Simulation summary

Lu2STe (R3m) by PET-MAD-S 1.6 (machine-learned potential) -> lowest zone-centre optic mode frequency (negative when imaginary) 102.8 cm-1
F2INa3 (P-3m1) by B1WC -> lowest zone-centre optic mode frequency (negative when imaginary) 65.94 cm-1